DFT results

Y-Ir compound YIr2 (#194), wavelength: 633, thickness: 10
functional: r²SCAN
smallest principal plasma frequency ħω_p: 1.51 eV
optical reflectance for 633 nm light: 63 %
plasmonic figure of merit −ε′/ε″ at 633 nm: 0.01
CIE 1976 lightness (L*): 83
a*: 0.00
CIE b*: 3

Na-Hg compound NaHg (#63)
functional: r²SCAN
smallest principal plasma frequency ħω_p: 3.58 eV
solar-weighted absorptance of a planar surface: 27 %
plasmonic figure of merit −ε′/ε″ at 800 nm: 2.61
optical reflectance for 800 nm light: 86 %
luminous transmittance in daylight (10 nm film): 72 %
reflectance difference between polarizations at 800 nm: 18 points

F3Li8O (#166), wavelength: 633, thickness: 10
functional: GGA-PBE
smallest principal plasma frequency ħω_p: 1.43 eV
energy width ΔE of the transparent range above the lowest plasmon resonance: 6.66 eV
optical reflectance for 633 nm light: 65 %
plasmonic figure of merit −ε′/ε″ at 633 nm: 6.75
CIE 1976 lightness (L*): 84
a*: 0.00

Th-Pb compound Th2Pb (#140), wavelength: 633, thickness: 10
functional: r²SCAN
smallest principal plasma frequency ħω_p: 3.05 eV
ω_p,mid/ω_p,max (principal values): 0.68
optical reflectance for 633 nm light: 59 %
plasmonic figure of merit −ε′/ε″ at 633 nm: 0.05
CIE 1976 lightness (L*): 82
a*: -2

Y-Pt-Ag compound Y2PtAg (#225), wavelength: 633, thickness: 10
functional: GGA-PBEsol
smallest principal plasma frequency ħω_p: 5.13 eV
optical reflectance for 633 nm light: 44 %
plasmonic figure of merit −ε′/ε″ at 633 nm: 0.50
CIE 1976 lightness (L*): 65
a*: 4
CIE b*: 9

Ba-In-Al compound BaIn3Al (#107), wavelength: 250, thickness: 10
functional: GGA-PBEsol
smallest principal plasma frequency ħω_p: 2.62 eV
ω_p,mid/ω_p,max (principal values): 1
optical reflectance for 250 nm light: 65 %
plasmonic figure of merit −ε′/ε″ at 250 nm: 1.36
CIE 1976 lightness (L*): 84
a*: 0.00

PbZrBr2 (lead zirconium bromide) (#164)
functional: r2SCAN+rVV10
smallest principal plasma frequency ħω_p: 0.01 eV
solar-weighted absorptance of a planar surface: 50 %
plasmonic figure of merit −ε′/ε″ at 1550 nm: 2.11
optical reflectance for 1550 nm light: 72 %
reflectance difference between polarizations at 1550 nm: 56 points

Li-Pb compound Li3Pb4 (#123)
functional: r²SCAN
smallest principal plasma frequency ħω_p: 9.00 eV
solar-weighted absorptance of a planar surface: 4 %
plasmonic figure of merit −ε′/ε″ at 250 nm: 0.07
optical reflectance for 250 nm light: 35 %
luminous transmittance in daylight (10 nm film): 39 %
reflectance difference between polarizations at 250 nm: 3 points

Li4H3 (lithium hydride) (#123)
functional: r²SCAN
smallest principal plasma frequency ħω_p: 2.64 eV
solar-weighted absorptance of a planar surface: 71 %
plasmonic figure of merit −ε′/ε″ at 633 nm: 0.00
optical reflectance for 633 nm light: 11 %
luminous transmittance in daylight (10 nm film): 83 %

Na-Au-Hg compound NaAu4Hg (#216), wavelength: 633, thickness: 10
functional: r²SCAN
smallest principal plasma frequency ħω_p: 4.35 eV
optical reflectance for 633 nm light: 64 %
plasmonic figure of merit −ε′/ε″ at 633 nm: 0.32
CIE 1976 lightness (L*): 82
a*: 2
CIE b*: 3

KThSe4 (potassium thorium selenide) (#47), wavelength: 420, thickness: 10
functional: r2SCAN+rVV10
smallest principal plasma frequency ħω_p: 0.22 eV
energy width ΔE of the transparent range above the lowest plasmon resonance: 0.00 eV
optical reflectance for 420 nm light: 37 %
plasmonic figure of merit −ε′/ε″ at 420 nm: 0.00
CIE 1976 lightness (L*): 70
a*: -1

B2C2Lu (#127)
functional: r²SCAN
smallest principal plasma frequency ħω_p: 5.30 eV
plasmonic figure of merit −ε′/ε″ at 633 nm: 0.00